When CoTa2B3 in P6/mmm is calculated with r²SCAN, the magnetic moment is 0.00 μB per atom.
We ran r2SCAN+rVV10 on the rock-salt LiF(100)/orthorhombic PtO2(110) interface and found that its work of separation is 1.05 J m⁻², its shortest interatomic distance across the interface is 1.95 Å and its dipole potential step across the interface is -2.43 eV.
When the tetragonal ZrAl3(101)/orthorhombic Zn2SnO4(010) [spinel (110)] interface is calculated with r2SCAN+rVV10 (remark: this method failed a lab check: work of separation), the work of separation is 3.68 J m⁻².
When tetragonal GeO2(110) contacted by hexagonal AlB2(10-12) is calculated with r2SCAN+rVV10 with HSE06 band edges (remark: this method failed a lab check: a barrier's change between two metals on one substrate), the electron injection barrier is 0.538 eV and the hole injection barrier is 3.21 eV.
When hexagonal MoTe2(0001)/rhombohedral Sb2Te3(0001) is calculated with r2SCAN+rVV10 with HSE06 band edges, the valence band offset (MoTe2 relative to Sb2Te3) is -0.527 eV and the conduction band offset (MoTe2 relative to Sb2Te3) is 0.470 eV.
We ran r2SCAN+rVV10 with HSE06 band edges on cubic RbF(100)/hexagonal ZnS(10-10) [4H polytype] and found that its valence band offset (RbF relative to ZnS) is -2.51 eV and its conduction band offset (RbF relative to ZnS) is 1.79 eV.
We ran r2SCAN+rVV10 on the bcc W(111)/trigonal La2O3(0001) interface (remark: this method failed a lab check: work of separation) and found that its work of separation is 1.91 J m⁻².
We ran r2SCAN+rVV10 on P-3m1 Ti2O(10-10) on P42/mnm SnO2(101) (remark: this method failed a lab check: work of separation) and found that its work of separation is 6.41 J m⁻².
When the L-Mg2NF(101)/monoclinic LaTaO4(001) interface is calculated with r2SCAN+rVV10, the work of separation is 1.14 J m⁻², the shortest interatomic distance across the interface is 1.95 Å and the dipole potential step across the interface is 0.210 eV.
We ran r²SCAN on Y3Pt deposited on a-HfO2 (remark: a learned potential made the glass) and found that its Φm,vac (separated metal slab) is 3.04 eV.
When MoAl5La5SrO18 in P4mm is calculated with r²SCAN, the formation energy from the elements is -3.42 eV/atom.
When the fcc Rh(111)/hexagonal SrPd5(0001) interface is calculated with r2SCAN+rVV10, the work of separation is 3.88 J m⁻², the shortest interatomic distance across the interface is 2.68 Å and the ΔΦ (Rh relative to SrPd5) is 0.115 eV.
When the cubic KCl(100)/cubic SrSe(100) interface, lattice match 2 is calculated with r2SCAN+rVV10, the work of separation is 0.225 J m⁻², the shortest interatomic distance across the interface is 3.45 Å and the dipole potential step across the interface is -0.261 eV.
We ran r2SCAN+rVV10 with HSE06 band edges on cubic LiBr(100) contacted by cubic ScSe(100) (remark: this method failed a lab check: a barrier's change between two metals on one substrate) and found that its electron injection barrier is 1.64 eV and its hole injection barrier is 4.50 eV.
We ran r2SCAN+rVV10 with HSE06 band edges on cubic NaCl(100)/α-CdP2(100) and found that its valence band offset (NaCl relative to CdP2) is -3.33 eV and its conduction band offset (NaCl relative to CdP2) is 1.23 eV.
We ran HSE06 + SOC on the InP0.6875As0.3125/Cd0.375Zn0.625Se heterojunction on InP(110) and found that its valence band offset (InP0.6875As0.3125 relative to Cd0.375Zn0.625Se) is 0.640 eV, its calculated band gap of InP0.6875As0.3125 is 1.04 eV and its calculated band gap of Cd0.375Zn0.625Se is 1.76 eV.
We ran r2SCAN+rVV10 on TiAl(101) bonded to Ca-terminated CaZrO3(010) (remark: this method failed a lab check: a work of adhesion's change between two substrates) and found that its work of separation is 1.37 J m⁻², its metal–substrate work of adhesion Wa (not exceeding 2σ_metal) is 1.37 J m⁻² and its equilibrium wetting angle θeq is 109 degrees.
We ran r²SCAN on HfGa5La5SrO18 in P3 and found that its D_calc is 7.30 g/cm3, its E_hull (compound itself excluded from the hull) is 15 meV/atom and its E_coh per atom is 6.17 eV/atom.
We ran r2SCAN+rVV10 on I41/a CaWO4(001) on Pbcn CaNb2O6(010) and found that its work of separation is 1.55 J m⁻², its shortest interatomic distance across the interface is 2.09 Å and its dipole potential step across the interface is -0.000330 eV.
We ran r2SCAN+rVV10 on the hexagonal InN(0001)A/rhombohedral Bi2Se3(0001) interface and found that its work of separation is 0.960 J m⁻², its shortest interatomic distance across the interface is 1.84 Å and its dipole potential step across the interface is -0.613 eV.
When the tetragonal Hf3Te2(001)/rock-salt MgO(100) interface is calculated with r2SCAN+rVV10, the shortest interatomic distance across the interface is 3.31 Å and the dipole potential step across the interface is -0.0486 eV.
When tetragonal SrMoO4(001)/γ-Bi2MoO6(100) is calculated with r2SCAN+rVV10 with HSE06 band edges, the valence band offset (SrMoO4 relative to Bi2MoO6) is -0.733 eV and the conduction band offset (SrMoO4 relative to Bi2MoO6) is 1.40 eV.
When the 1T'-MoTe2(001)/hexagonal AlN(11-20) interface, lattice match 3 is calculated with r2SCAN+rVV10 (remark: this method failed a lab check: work of separation), the work of separation is 0.356 J m⁻².
When AlPtHo in P-62m is calculated with r²SCAN, the atomic volume is 19.3 Å^3/atom.
When the monoclinic BiVO4(11-1)/monoclinic BiO2(001) interface is calculated with r2SCAN+rVV10, the work of separation is 0.787 J m⁻², the shortest interatomic distance across the interface is 2.18 Å and the dipole potential step across the interface is 0.0425 eV.
We ran r2SCAN+rVV10 on the L21 Co2FeAl(111)/trigonal MgCl2(0001) interface (remark: this method failed a lab check: work of separation) and found that its work of separation is 0.291 J m⁻².
When the Ge0.96875Si0.03125/Ge0.375Si0.625 heterojunction on Si(001) is calculated with HSE06 + SOC, the conduction band offset (Ge0.375Si0.625 relative to Ge0.96875Si0.03125) is -0.252 eV, the valence band offset (Ge0.96875Si0.03125 relative to Ge0.375Si0.625) is 0.626 eV, the calculated band gap of Ge0.96875Si0.03125 is 0.483 eV and the calculated band gap of Ge0.375Si0.625 is 0.856 eV.
We ran r2SCAN+rVV10 on ScZrTiReOs2 in P4mm (partner: MgO(001)) and found that its r2SCAN+rVV10 work of adhesion to MgO(001) is 2.08 J m⁻².
We ran r²SCAN on RuW6C7 in P63/mmc and found that its shear modulus G is 284 GPa and its E is 687 GPa.
We ran r2SCAN+rVV10 on the hexagonal C(0001)/rhombohedral NiS(10-11) interface and found that its work of separation is 0.0886 J m⁻², its shortest interatomic distance across the interface is 3.12 Å and its ΔΦ (C relative to NiS) is -1.11 eV.
When cubic RbBr(100)/rock-salt HoN(100), lattice match 2 is calculated with r2SCAN+rVV10 with HSE06 band edges (remark: 4f levels left out), the valence band offset (RbBr relative to HoN) is -3.31 eV and the conduction band offset (RbBr relative to HoN) is 1.22 eV.
We ran r2SCAN+rVV10 with HSE06 band edges on rock-salt MgO(100)/cubic Ca3BiN(100) and found that its valence band offset (MgO relative to Ca3BiN) is -4.57 eV and its conduction band offset (MgO relative to Ca3BiN) is 1.41 eV.